Simulation summary

| crystal | system | theory | remark | result |
|---|---|---|---|---|
| aluminum at the [1-10] tilt Σ3 (111) symmetric coincidence-site-lattice grain boundary in BCC Mo | Γ = 1/0.69 atoms/nm² | RPBE | only its sign in r2SCAN was checked against measurements | solute-induced change in the work of separation per solute atom in the Rice-Wang model, solute staying where cleavage leaves it (negative = embrittling) -0.45 eV |
| In segregated at the Σ5 (210)[001] symmetric tilt grain boundary in fcc Cu | Γ = 1/0.86 atoms/nm² | DFT (PBEsol) | only its sign in r2SCAN was checked against measurements | effect of solute on work of separation, per solute atom, Rice-Wang (positive = cohesion-enhancing, negative = embrittling), ground-state solute site on either fracture surface -0.48 eV |